r2SCAN+rVV10 run on ZnEt2 adsorbed on θ-TaN(0001), with a full layer of NH in the places of the next N, coverage 1.12 per nm², intact (remark: an idealized termination) finished: E_def(surface) = 0.01 eV, adsorbate contribution to the deformation energy = 0.01 eV, interaction energy (E_int) of the distorted fragments, adsorbate and surface = -0.64 eV, change in nonlocal dispersion energy on adsorption = -0.44 eV